First-principles data

- monoclinic B3 F13 O2 (space group No. 5): r2SCAN+rVV10 formation energy -2.01 eV/atom
- rhombohedral B2 Mg1 O6 Ti1 (space group No. 148), temperature: 300: r²SCAN lattice thermal conductivity along c at 300 K by the Boltzmann equation in r2SCAN 9.71 W/(m K)